DFT results

| Crystal | Symmetry | Case | Theory | Longest B–neighbour distance in the first coordination sphere [angstrom] | Volumetric change [%] |
|---|---|---|---|---|---|
| V3B4 | Immm | at 6 GPa | r2SCAN | 1.746 | -1.973 |